{"compound": "NbRu2Mg", "space_group": "Fm-3m", "method": "GGA-PBEsol", "volume [Å³/atom]": 14.9}
{"compound": "barium copper gold arsenide Ba₄CuAuAs₂", "space_group": "P4/mmm", "method": "rSCAN", "hole mass (harmonic mean over directions) [m_e]": 0.206}